Simulation summary

Task: estimate the PBEsol (partly with r²SCAN force constants) + T-matrix and Boltzmann transport result for a H atom occupying a C lattice site (H_C) in β-carborundum (q = +1, H relaxed off-site to a vacancy–interstitial-like geometry, no electron–phonon scattering, defect density 1e20 cm⁻³) (remark: the same calculation in r2SCAN missed its lab check on dopants that give free carriers; the defect's scattering is probably a little low; may not be converged in the phonon mesh; from a small supercell, whose images affect the defect strongly).
Answer: 200 K lattice thermal conductivity 228 W/m-K, 400 K lattice thermal conductivity 138 W/m-K and 600 K lattice thermal conductivity 102 W/m-K